We ran rev-vdW-DF2//r2SCAN+rVV10 on the reaction Zr* + 4 F* + 4 HI(g) → Zr vacancy + ZrI4(g) + 4 HF(g) at a top Zr atom (originally bonded to 6 F; already out on the surface, 6.4 Å from its lattice site) on m-ZrO₂(1̄11) fluorinated to 18.0 F per nm² (rebuilt surface, 1.33 nm² simulation cell) (remark: r2SCAN+rVV10 missed its lab check on which materials etch; the surface has many rebuilt forms, and lower ones may exist; the surface is metastable, as it has a lower form) and found that its total reaction energy per atom removed is 3.33 eV.